{"compound": "orthorhombic Y3Li4Ge4", "space_group": "Immm, #71", "method": "vdW-DF-cx", "remark": "doubtful: it includes the strain energy of another functional's geometry", "heat of formation [eV/atom]": -0.7}
{"compound": "tetragonal BiSeO", "space_group": "I4/mmm, #139", "method": "mBEEF", "heat of formation [eV/atom]": -0.8}
{"compound": "tetragonal Bi2FeScO6", "space_group": "P4/mmm, #123", "method": "SCAN", "remark": "doubtful: it includes the strain energy of another functional's geometry", "heat of formation [eV/atom]": -1.7}
{"compound": "orthorhombic Nb6AlGa", "space_group": "Amm2, #38", "method": "DFT-LDA", "remark": "doubtful: it includes the strain energy of another functional's geometry", "heat of formation [eV/atom]": -0.2}